KAg(SO4)2 in P-1
functional: r²SCAN
electrons per atom (filled shells, O 2p): 4.8
band centre from the valence band top (filled shells, O 2p): -2.86 eV

C12H9ClMnN8 in P-1
functional: r2SCAN+rVV10
elastic constant (C44): 6.4 GPa
elastic constant (C55): 4.4 GPa
elastic constant (C66): 6.0 GPa
elastic constant (C14): 1.2 GPa
elastic constant (C15): -0.1 GPa
elastic constant (C16): -1.8 GPa

LiCrP2O7 in P21
functional: HSE
sizes of the largest moments within atomic spheres (Cr): 2.45 μB

BaV(SO4)2 in R-3
functional: r2SCAN+U
calculated least direct gap slope with log volume: -0.45 eV
log moment slope with log volume: 0.00
hydrostatic bulk modulus: 57.7 GPa

K7Au3O2 in I4/mmm
functional: r²SCAN
hole mass (in the ab plane): 1.5 m_e

HfTiO4 in P-1
functional: r²SCAN
electron effective mass: 6.70 m_e

Mg3PdCu2 in P4/mmm
functional: r²SCAN
interband ε2 (3 eV): 5.8
interband ε2 (5 eV): 4.0

LiCuHg2Br6 in P1
functional: r2SCAN+rVV10
electrons per atom (filled shells, Cu 3d): 9.7
band centre from the valence band top (filled shells, Cu 3d): -1.11 eV
electrons per atom (filled shells, Hg 5d): 10
band centre from the valence band top (filled shells, Hg 5d): -6.37 eV
electrons per atom (filled shells, Br 4p): 5.5
band centre from the valence band top (filled shells, Br 4p): -2.50 eV

KBaTaO4 in I4mm
functional: r²SCAN
electron effective mass: 0.48 m_e

Mg3GeTe4 in I-42m
functional: r2SCAN + spin-orbit coupling
valence spin splitting: 11 meV
valence spin splitting coefficient α: 0.28 eV Å
conduction spin splitting: 0.00 meV

Ba4MnTa3O12 in Im-3m
functional: HSE
calculated band gap: 0.00 eV

K2Sr3Br8 in C2/m
functional: r2SCAN+rVV10
elastic constant (C11): 21.8 GPa
elastic constant (C12): 9.5 GPa
elastic constant (C13): 10.6 GPa
elastic constant (C22): 22.0 GPa
elastic constant (C23): 12.5 GPa
elastic constant (C33): 22.8 GPa

K2YNb5O15 in P4/mbm
functional: r2SCAN shifted to the HSE06 gap
refractive index at long wavelengths: 2.21
electronic permittivity: 4.87
refractive index at 589 nm: 2.29
birefringence at long wavelengths: 0.015
birefringence at 589 nm: 0.023
Abbe number: 19

Rb2MoOCl5 in I4mm
functional: r2SCAN+U+rVV10 shifted to the HSE06 gap
refractive index at 589 nm (across c): 1.92
refractive index at 589 nm (along c): 1.96

Rb2IBr3 in P42/nmc
functional: r2SCAN + spin-orbit coupling
valence spin splitting: 0.00 meV
valence spin splitting coefficient α: 0.00 eV Å
conduction spin splitting: 0.00 meV
conduction spin splitting coefficient α: 0.00 eV Å

gillespite (BaFeSi4O10)
functional: r2SCAN+U
mean Bader basin volume (Ba): 24.6 Å³
mean Bader basin volume (Fe): 16.0 Å³
mean Bader basin volume (Si): 2.7 Å³
mean Bader basin volume (O): 17.7 Å³